Computed values

O11Ti6 in P-1 by HSE06 => theoretical E_g 0.8 eV
Cs2O4Rb2Ru in C2/m by HSE06 => theoretical E_g 2.0 eV